1. ZrS2, sheet, two layers, parallel, S over S: rev-vdW-DF2 electron affinity χ 5.6 eV
2. PbBi2Te4, sheet: HSE06 electron affinity χ 4.3 eV
3. SnS2, sheet: HSEsol electron affinity χ 5.0 eV
4. WS2, sheet, two layers, parallel, S over S: HSEsol electron affinity χ 3.7 eV